Calculated properties

1. monoclinic hafnium dioxide (space group No. 14), O-site C complexed with O-site C: DFT-HSE06 (remark: C_O–C_O(+4) has rearranged away from the named sites; a level of C_O–C_O may be missing) net spin moment (charge +4) 0 μB
2. CsSrF3 (cesium strontium trifluoride) (space group No. 221), (100) slab, top layer CsF, then SrF2, from the bulk band edges: DFT-r2SCAN electron affinity 0.1 eV
3. tetragonal Ba2YCu3O6, neutral Cu monovacancy, 2h site at (0.5, 0.5, 0.14), Cu-rich conditions: DFT-r2SCAN unrelaxed formation energy 2.55 eV, change of net moment 0.9 μB
4. MgZnSe2 (space group Pmn21), interstitial H, in the growth that favours it most: r2SCAN+rVV10 with HSE06 band edges formation energy with Fermi level at valence band top (charge +1) 0.50 eV, formation energy with Fermi level at valence band top (charge -1) 3.77 eV
5. Ti(AsO4)F (space group No. 15), (111) slab, top layer O, then F and AsO, from the bulk band edges: DFT-HSE06 electron affinity 6.1 eV
6. TmIr3B2 (space group No. 191), (10-10) slab, top layer TmIr, then B: DFT-r2SCAN work function 4.9 eV
7. Sr2GeO4 (strontium orthogermanate) (space group No. 14), interstitial O: r2SCAN with HSE06 band edges transition level above valence band (-1/-2) 2.71 eV, transition level below conduction band (-1/-2) 2.81 eV
8. chalcopyrite ZnSiSb2, Si monovacancy, in the growth environment that most promotes this defect: r2SCAN+rVV10 with HSE06 band edges (remark: further charges may be stable) formation energy with Fermi level in mid gap 1.52 eV